DFT results

Crystal  Space group  System  Functional  Remark  Result
F-transfer step from adsorbed PF₂ to the Rh(111) surface, PF₂* → PF* + F*  -  -  harmonic transition-state theory on RPBE//rev-vdW-DF2  -  log₁₀ of the forward rate constant kf (s⁻¹) at 200 °C 3.3; log₁₀ of the forward rate constant kf (s⁻¹) at 300 °C 5.0; log₁₀ of the forward rate constant kf (s⁻¹) at 400 °C 6.2; log10 of the reverse reaction rate per site in s⁻¹ at unit coverages and 300 °C 9.1
Si0.5Ge0.5(100)-(2×1), with one F on each dimer atom  -  etch step F(g) → F (on its neighbour Ge), with none of the surface's bonds parted (the first reaction of F• near the Ge-Ge back bond of (*Ge)GeF3; once the site has reacted with 2 F2), 1.22 nm² cell  r²SCAN+rVV10  its electronic state is in doubt; one random arrangement of the alloy; the product is barely a minimum  zero-point energy correction to the reaction energy, from separated reactants to product 0.03 eV
amorphous HfO₂ sandwiched between TiN(001) electrodes with 5.2 additional O atoms/nm²  -  Hf atom (bonded to 7 O at 2.05 to 2.40 Å; 2.5 Å from the defect's centre; 3.5 Å into the amorphous HfO2 from the electrode's outer plane) at an O vacancy (2.1 Å into the amorphous HfO2 from the electrode's outer plane) in a stack  r²SCAN ΔSCF  atoms' shifts narrowly missed their lab check; one small model of the interface; the stack has a lower, rebuilt form; a final state screened by an electron from the metal, up to 1 eV under the poorly screened one; the frozen core made Hf's shifts 21% too large in test molecules  XPS binding-energy shift of Hf 4f from the same atom's defect-free value -0.10 eV
hydrogen-terminated Si(001)-2×1 surface, in-plane strain −1.5% (positive = tensile)  -  neutral As atom on Si's site, 2.29 nm² supercell  r²SCAN+rVV10  this method missed its lab check  ΔE(9→6), negative when favorable 0.02 eV; segregation energy from the ninth atomic layer to the top atomic layer, with that site's H gone to the gas as ½ H2 (negative if favourable) -0.87 eV
orthorhombic Y₃Cu₄Sn₄  #71  crystal structure from r²SCAN, cell edges a, b, c in order of increasing length  LAK + Boltzmann transport with a constant relaxation time  the same calculation in r2SCAN missed its lab check on Hall coefficients for a constant mean free path; so anisotropic that a polycrystal's value can lie far from the mean  ordinary Hall coefficient for B ∥ a and ωcτ ≪ 1 at 295 K (RH < 0 for electrons) 5.90 ×10⁻¹⁰ m³/C; weak-field ordinary Hall coefficient at 295 K with the magnetic field along the b axis 1.14 ×10⁻¹⁰ m³/C; ordinary weak-field Hall coefficient at 295 K with the field along the c axis (negative for electron-like carriers) 12.8 ×10⁻¹⁰ m³/C; ordinary Hall coefficient R0 in the weak-field limit at 295 K, averaged over directions (negative for electron-like carriers) 6.62 ×10⁻¹⁰ m³/C
a 3-atom W cluster on Ru(0001), with a quarter layer of O in hcp hollows (2×2)  -  lowest form found, including any reaction with the surface  RPBE  the same calculation in r2SCAN+rVV10 missed its lab check; it reacts with the surface, and a lower structure may well be missing  energy per atom to break the cluster up completely into isolated adatoms on the surface 0.54 eV; excess energy per atom relative to the bulk metal -0.47 eV; cohesive energy per atom of the adsorbed cluster, including its bonding to the surface, vs. free atoms (positive = bound) 8.13 eV
loss of a neutral Ru atom on electron ionization of gaseous Ru(NH₂) to leave NH₂⁺ and 2 free electrons  -  -  CCSD(T)//ωB97X-D3(BJ)  not checked against measurements; an atom's spin-orbit lowering may be too small  thermodynamic threshold energy at 0 K 13.77 eV
TiO₂:Mg (rutile, 1 Mg_Ti + 1 V_O in 8 f.u.)  -  epitaxial (001) film at a biaxial strain of -2%, most stable of the arrangements tested, Cm phase, in the ideal rutile frame with a ≤ b  DFT-PBEsol  not checked against measurements; the cell is polar, so this may be a frozen ferroelectric's response; undoped rutile TiO2 comes out much too soft; includes local shifts around the defects  formal-charge ionic polarization 17.1 μC cm⁻²
InGaZnO₄ in a low-density amorphous state at 4.75 g/cm³  -  O atom (bonded to 2 In and 1 Ga at 1.81 to 2.15 Å), quenched, defect-free, sample ID 7  LAK on r²SCAN geometries  such values missed their lab check; a learned potential made the glass  C_Q(¹⁷O) -3.72 MHz
gas-phase reaction IrCl3 + SiH4 → IrHCl2 + SiH3Cl  -  -  r²SCAN-D4//PBE0-D3(BJ)  not checked against measurements  enthalpy change of the reaction at 298 K -93.4 kJ/mol
gaseous Cu(NMe2)⁻  -  doublet, anion of: (dimethylamido)copper  ωB97X-D3(BJ)  -  d(Cu–N) 1.901 Å
bare Cu(111) surface relative to amorphous SiO₂ with 4.1 OH nm⁻²  -  initial uptake of (cyclopentadienyl)tris(dimethylamido)hafnium after the inhibitor 1,3-dimethylimidazol-2-ylidene (100 Pa; a full layer wherever it stays), precursor gas at 10 Pa  transition-state theory on rev-vdW-DF2//r²SCAN+rVV10 (no better than guessing on published processes)  this method missed its lab check on sticking probabilities; first steps on ideal surfaces, not a film's selectivity; one patch of a glass that a learned potential made; the slab has a lower form; this approach missed its lab check on selectivity; uptake on Cu(111) is rough; uptake on SiO2 may be too high  log10 of the uptake rate ratio of Cu(111) to SiO₂ at 150 °C -21.0; log10 of the uptake rate ratio of Cu(111) to SiO₂ at 250 °C -18.2; log10 of the uptake rate ratio of Cu(111) to SiO₂ at 350 °C -16.3
the gas-phase reaction Ni(dmap)2 → NiH(dmap) + CH3N(CH3)CH2C(CH3)O  -  dmap: 1-dimethylamino-2-propoxide  ωB97M-V//PBE0-D3(BJ)  not checked against measurements; unsure, as CCSD(T) disagrees; a ground state's spin is unsure  molar reaction enthalpy at 298 K 226.4 kJ/mol
Cu on W's site in free-standing monolayer 2H-WSe2  -  -  r²SCAN+rVV10  such values missed their lab check  double acceptor level (1-/2-) above Ev 2.00 eV; double acceptor level (1-/2-) below Ec -0.30 eV; charge-state transition energy E(-1/-2) on the absolute vacuum scale -3.34 eV
In in place of one Al atom 2.3 Å below the Al-terminated θ-CuAl2(001) surface  -  -  RPBE on rescaled rev-vdW-DF2 geometries  the same calculation in rev-vdW-DF2 missed its lab check on pure metals  ΔE for host + InH₃(g) → host with In in place of one Al + 3/2 H₂(g) + Al(s) -0.94 eV; segregation energy E_seg with respect to the same type of site at a depth of 4.7 Å (negative if this site is favoured) 0.06 eV
clean Cu(111)  -  C atom (bonded to H and 2 C; one of 3 alike) of intact adsorbed benzaldehyde, at a coverage of 1.14/nm²  r²SCAN ΔSCF on r²SCAN+rVV10 geometries  its lab check passed, but had no case like this  C 1s core-level binding energy relative to EF (calibrated against one experimental peak) 284.30 eV
cubic Si (elemental silicon)  #227  F interstitial at the 30° Shockley partial dislocation, Burgers vector 1/6⟨112⟩, line along ⟨110⟩, glide plane (111), core structure: glide set, with its core atoms paired along the line, one defect per 15.4 Å of line  DFT-r2SCAN  -  nearest-neighbor distance of F at the dislocation core, charge state -1 1.75 Å; Löwdin charge on F at the dislocation core in charge state -1 -0.54 e; lowest-energy site to core center distance (q = -1) 0.4 Å; excess Voronoi volume of its most stable site in the clean dislocation core, for charge state -1 4.5 %
amorphous In-Ga-Zn oxide (In:Ga:Zn = 1:1:2)  -  O atom (bonded to 2 In and 1 Zn; 3.69 Å from the defect) at an O vacancy holding one H (charge -1; as H on metal; the missing O was bonded to 1 Ga and 2 Zn; nearest metals Zn at 1.6 Å, Zn at 1.9 Å, Ga at 2.0 Å, Zn at 2.9 Å and Ga at 3.3 Å)  LAK on r²SCAN geometries  such values missed their lab check; a learned potential made the glass; it may ionize in a larger cell; metals trap two of the electrons, and in HSE06 such forms are almost never as stable as charge +1  C_Q(¹⁷O) 4.41 MHz
reaction Ti(N(CH3)2)3(Cp)* → Ti(N(CH3)2)3* + (Cp)* on Al-terminated Al3Ti(110)  -  -  rev-vdW-DF2  this method missed its lab check; the barrier may be too low, as DFT didn't follow the whole path; DFT didn't follow the whole path  intrinsic activation energy of the surface step, from the adsorbed reactant 1.14 eV; ETS relative to the gas-phase reactant 0.04 eV
wurtzite-structure Al₀.₇₅Sc₀.₂₅N with 25% of its cation sites occupied by Ga  -  zero stress, one Al₂₄Sc₁₂Ga₁₂N₄₈ special quasirandom structure (SQS)  r²SCAN+rVV10  this method missed its lab check  ε∞,⊥ 5.07; electronic contribution-only relative permittivity ε∞,33, 3 ∥ c 5.26
SiO₂(101) surface (α-cristobalite) bearing 4.9 OH/nm² as single silanols  -  reaction O-H* + SiH2(NHtBu)2 → O-SiH2(NHtBu)* + tBuNH2 (first ligand exchange), 1.63 nm² supercell  r²SCAN+rVV10  -  bond distance of the new Si-O bond in the product state 1.62 Å
reaction Rh(acac)3(g) + 5/2 SiH2Cl2(g) → RhSi(s) + 3 CH3CCH(g) + 3/2 SiCl2(g) + 3 CH2CO(g) + 2 HCl(g) + 3 H2O(g)  -  acac: acetylacetonate  ωB97M(2) with measured sublimation enthalpies and rev-vdW-DF2's formation energy of the solid  the same calculation in ωB97M-V missed its lab check  reaction enthalpy ΔH at T = 298 K 10.32 eV
Ruddlesden-Popper-type Sr₄Ti₃O₁₀ with calcium substituting for 4 of the strontium atoms in 2 formula units  -  lowest arrangement found, stress-free, space group Aea2, the ideal Ruddlesden-Popper cell's axes a ≤ b  r²SCAN+rVV10  not checked against measurements; the Ruddlesden-Popper cell can't hold tilts that may lower it  lattice parameter along the a axis 3.884 Å; b lattice parameter 3.884 Å; c 27.114 Å; formula unit volume Vfu 204.52 Å3; ⟨B–X–B⟩ angle (B = octahedral cation, X = bridging anion) 169.1 °; largest absolute difference between a cell angle and 90° 0.4 °
the aqueous cleavage of the Si-O bond of Si((CH2)3NH2)(OH)2-OSiH3 (a cluster model of a low-k film or a silane's monolayer) by OH⁻  -  3 further explicit waters, etchant at 1 mol/L, associative path  PBE0-D3(BJ)/SMD//B3LYP-D4  this method missed its lab check  Gibbs free energy of the reactant complex relative to the separated reactants at 25 °C -5.8 kJ/mol; Gibbs free energy of the first transition state (Si-O bond formation) relative to the separated reactants at 25 °C 63.7 kJ/mol; Gibbs energy of the addition intermediate at 25 °C measured from the isolated reactants 43.8 kJ/mol; ΔG‡(TS2) with respect to the separated reactants for Si–O bond scission at 25 °C 61.2 kJ/mol; Gibbs free energy change from the separated reactants to the product complex at 25 °C -3.3 kJ/mol